First-principles data

amorphous Hf48La37Al15 oxide; r²SCAN (remark: a learned potential made the glass); εs: 19.947
Hf₀.₅₄Nb₀.₂₄Zr₀.₂₂O₂.₁₂ glass; r²SCAN (remark: a learned potential made the glass); εs: 20.612
In₀.₄₁Zn₀.₃₁Ga₀.₂₈Ox glass; r²SCAN (remark: a learned potential made the glass); εs: 14.537
Ta₀.₂₆Si₀.₁₁Nb₀.₁Te₀.₅₃O₂.₁₈ glass; r²SCAN (remark: a learned potential made the glass); εs: 19.386
Sn₀.₃₁Zn₀.₃In₀.₂₆Ga₀.₁₃O₁.₅ glass; r²SCAN (remark: a learned potential made the glass); εs: 15.375
Hf₀.₇Ti₀.₃O₂ glass; r²SCAN (remark: a learned potential made the glass); εs: 20.457
amorphous As10Ge8Se82; r²SCAN (remark: a learned potential made the glass); εs: 8.395
Nb₀.₄₃Si₀.₃₅Ti₀.₂₂O₂.₂₁ glass; r²SCAN (remark: a learned potential made the glass); εs: 13.960
Ge₀.₂₂Sb₀.₁₂Se₀.₆₆ glass; r²SCAN (remark: a learned potential made the glass); εs: 11.836
amorphous Si50Al24B17Mg9 oxide; r²SCAN (remark: a learned potential made the glass); εs: 5.344
amorphous Si81La19 oxide; r²SCAN (remark: a learned potential made the glass); εs: 6.957
Ge₀.₂₅Te₀.₁₂Se₀.₆₃ glass; r²SCAN (remark: a learned potential made the glass); εs: 9.747